Crystal; Space group; Case; Method; Conduction-band effective mass [m₀]
ScAsO4 (scandium orthoarsenate); I-4, No. 82; -; r²SCAN; 0.85
1T-hafnium(IV) sulfide; P-3m1, No. 164; ε_[1-100] = +2%, uniaxial; LDA; 0.53